Calculated properties

According to harmonic transition-state theory on optB88-vdW//rev-vdW-DF2, the loss of one H atom from adsorbed RuH(PF3)2 to the Ru(0001) surface, leaving Ru(PF3)2* and H* (remark: the same calculation in rev-vdW-DF2 missed its lab check on barriers; a bond is so stretched that an adsorbate may be little more than its pieces; a ligand is bound by another atom than usual) has a log10(k1/s⁻¹), forward step, T = 200 °C of 10.0, a log10(k1/s⁻¹), forward step, T = 300 °C of 10.5 and a log10(k1/s⁻¹), forward step, T = 400 °C of 10.9.
At the harmonic transition-state theory on rev-vdW-DF2 level, the CH2CH* + O* → CH2C* + OH* step on the (110) surface of Mo (remark: this method missed its lab check on barriers) shows a log10 of the forward rate constant in s⁻¹ at 200 °C, per site at unit coverages of -1.7, a log10 of the forward rate constant in s⁻¹ at 300 °C, per site at unit coverages of 0.9, a log10 of the forward rate constant in s⁻¹ at 400 °C, per site at unit coverages of 2.8 and a log₁₀(k_−1/s⁻¹), reverse step, per site with θ = 1 for each reacting adsorbate, T = 300 °C of 8.7.